Computed values

| crystal | space group | case | method | remark | surface energy [J/m^2] |
|---|---|---|---|---|---|
| Sc2ZrAl6(10-10) surface | P6/mmm, no. 191 | 13.3 Å film | PET-MAD-S 1.6 (machine-learned potential) | - | 1.3 |
| WCr(1 1 0) surface | Pm-3m, no. 221 | 6.4 Å film | GGA-PBEsol | - | 3.6 |
| Ru4RhPt3(1 1 0) surface | P4mm, no. 99 | 7.6 Å film | GGA-PBEsol | - | 2.9 |
| CoAgAl2 | I-4m2 | (100) surface, 11.0 Å film | r2SCAN meta-GGA | - | 1.6 |
| Nb2RuTe4 | C2/m | (110) surface, 3.5 Å film | HSE06 hybrid DFT | doubtful: it includes the strain energy of another functional's geometry | 0.8 |
| NbRh(0 0 1) surface | P2/m, no. 10 | 11.3 Å film | GGA-PBEsol | - | 2.4 |
| Y2PtTe(10-10) surface | R-3m, no. 166 | 10.6 Å film | HSE06 hybrid DFT | doubtful: it includes the strain energy of another functional's geometry | 1.1 |
| Hf5In3(1 1 0) surface | P4/mmm, no. 123 | 10.9 Å film | BLYP | doubtful: it includes the strain energy of another functional's geometry | 1.1 |
| CsRbPdSe2(1 0 0) surface | Imm2, no. 44 | 15.3 Å film | GGA-PBEsol | - | 0.7 |
| Ag2CdGeSeTe3(0 1 0) surface | Cm, no. 8 | 8.8 Å film | PBEsol+D3 | doubtful: it includes the strain energy of another functional's geometry | 0.6 |
| AuCu5(1 0 0) surface | Cmmm, no. 65 | 9.2 Å film | rMS-RPBEl | doubtful: it includes the strain energy of another functional's geometry | 1.5 |
| Sc2CoAs(1 1 0) surface | Amm2, no. 38 | 7.8 Å film | r2SCAN+rVV10 | doubtful: it includes the strain energy of another functional's geometry | 1.4 |
| Ti2Ta2Ru3Cu(11-20) surface | R3m, no. 160 | 6.6 Å film | r2SCAN meta-GGA | - | 2.3 |
| Ti2VSi2Ge(1 0 0) surface | Cmmm, no. 65 | 10.6 Å film | r2SCAN meta-GGA | - | 1.6 |
| Ti4IrRh(1 1 0) surface | P4/mmm, no. 123 | 8.6 Å film | PET-OMat-S (machine-learned potential) | - | 1.9 |
| TlHClBr(0 1 0) surface | Cm, no. 8 | 15.0 Å film | optB88-vdW | doubtful: it includes the strain energy of another functional's geometry | 0.2 |
| L1₂-ordered Pd3Ag(1 1 1) surface | - | 4.5 Å film | EAM (force field) | - | 1.3 |
| Hf5NbRh4 | P4/mmm | (110) surface, 4.7 Å film | MACE-MPA-0 (machine-learned potential) | - | 1.5 |
| Ir3Zn | P-6m2 | (11-20) surface, 5.4 Å film | DFT-LDA | doubtful: it includes the strain energy of another functional's geometry | 3.5 |
| ordered Hg0.5Zn0.5Se0.25Te0.75(11-20) surface | P3m1, no. 156 | 10.9 Å film | PET-OMAD-S (machine-learned potential) | - | 0.2 |
| CaMg5Sn6(0 1 0) surface | C2/m, no. 12 | 14.3 Å film | rev-vdW-DF2 | doubtful: it includes the strain energy of another functional's geometry | 0.6 |
| Ta2MoMn(1 1 0) surface | P4/mmm, no. 123 | 8.8 Å film | GGA-PBEsol | - | 3.0 |
| calcium-intercalated graphite (CaC6) | - | (10-10)-oriented surface, 3.7 Å film | HSEsol | doubtful: it includes the strain energy of another functional's geometry | 2.4 |
| YTlSSe(11-20) surface | P63mc, no. 186 | 6.0 Å film | SevenNet-0 (machine-learned potential) | - | 0.6 |
| Mg2YPd4Al(11-20) surface | R-3m, no. 166 | 6.8 Å film | r2SCAN+D3(BJ) | doubtful: it includes the strain energy of another functional's geometry | 1.5 |
| In2B2As3Sb(0 1 0) surface | Cm, no. 8 | 9.3 Å film | GGA-PBEsol | - | 0.4 |
| SrPtAgGa2(1 0 0) surface | P4/nmm, no. 129 | 4.4 Å film | PET-OMat-S (machine-learned potential) | - | 0.7 |
| Sc4PtIn3 | P4/mmm | (110) surface, 6.8 Å film | r2SCAN meta-GGA | - | 1.1 |
| RbK3Na2As2 | P3m1 | (11-20) surface, 10.6 Å film | DFT-LDA | doubtful: it includes the strain energy of another functional's geometry | 0.4 |
| CuAl8 | I4/mmm | (110) surface, 11.9 Å film | rev-vdW-DF2 | doubtful: it includes the strain energy of another functional's geometry | 1.0 |
| Ba5Mg | P4/mmm | (110) surface, 9.2 Å film | AM05 | doubtful: it includes the strain energy of another functional's geometry | 0.5 |
| MoNiB2 | Pnma | (001) surface, 13.4 Å film | HSE06 hybrid DFT | doubtful: it includes the strain energy of another functional's geometry | 2.2 |